Within r2SCAN+rVV10, the reaction O-Co(iPr-amd)* + H2O + H2O → O-Co(OH)* + HiPr-amd + H2O (co-reactant's ligand exchange; following O-H* + Co(iPr-amd)2 → O-Co(iPr-amd)* + HiPr-amd; the grafted Co is bonded to one O and one OH of the surface; iPr-amd = N,N'-diisopropylacetamidinato) on hydroxylated α-cristobalite SiO2(101) with 4.9 single silanols per nm² (lateral cell area of 1.63 nm²) (remark: the reference surface isn't in its lowest form; the reference surface relaxed to a lower form) is found to have a length of the newly formed Co-O bond in the product of 1.76 angstrom.